## BiSbSe2Te, I at the Te position in a sheet, 1 in 7
SevenNet-l3i5+D3(BJ) (machine-learned potential) results
substitution energy E_sub: -0.6 eV

## silicon carbide (SiC) (R-3m)
PBE results
a: 3.097 Å
lattice constant c: 16.03 Å

## HfTiO4 (Pmma)
PBEsol0 results
calculated largest spacing between adjacent energy levels near the Fermi level: 4.302 eV
calculated highest occupied to lowest unoccupied eigenvalue gap: 4.302 eV
experimental value: HfTiO4 (orthorhombic, Pbcn): optical gap = 3.42 eV (film, as deposited, indirect allowed transition, XPS Hf:Ti 0.48:0.52, optical absorption)

## AlGa3Sb4 (P-43m)
PBE results
a: 6.215 Å

## CsK3Cl4 (R-3m)
PBE results
directional harmonic mean hole mass ⟨1/mh*⟩⁻¹: 1.857 m0
modulus of rigidity (Hill average): 8.36 GPa
Hill-averaged Young's modulus: 21.32 GPa
elastic constant C11: 25.77 GPa
elastic constant C12: 9.09 GPa

## Ge3Si8P (P1), middle pair
PBE results
minimum P–P separation: 3.757 Å

## Li4Zn3CdP4 (P-43m)
PBE results
directional harmonic mean hole mass ⟨1/mh*⟩⁻¹: 0.221 m0
modulus of rigidity (Hill average): 46.31 GPa
Hill-averaged Young's modulus: 110.8 GPa
maximum phonon frequency at Γ (simulation cell): 394.3 cm^-1
mixing energy relative to LiZnP and LiCdP in the F-43m structure: 8.997 meV/atom
polycrystalline Poisson's ratio ν (Hill average): 0.197

## BiSbTe3 (P2_1/m), 2D sheet, 1 layer
PBE+D3(BJ) results
ionisation energy: 5.1 eV

## TaNbC2 (P-6m2), Hf at the Nb position, 1 in 8
r2SCAN results
remark: doubtful
substitution energy E_sub: -0.6 eV

## RbLi2H3 (P-3m1), Zn substituting for Li, 1 in 8
SCAN results
calculated largest spacing between adjacent energy levels near the Fermi level: 2.263 eV
calculated highest occupied to lowest unoccupied eigenvalue gap: 0.000 eV

## rosiaite-type calcium metaantimonate(11-20) surface, 7.9 Å film
PBE+D3 results
E_vac − E_CBM: 5.4 eV

## anatase titania (I4_1/amd)
PW91 results
remark: doubtful
directional harmonic mean hole mass ⟨1/mh*⟩⁻¹: 1.467 m0
experimental value: hole mass = 0.8 m_e (anatase)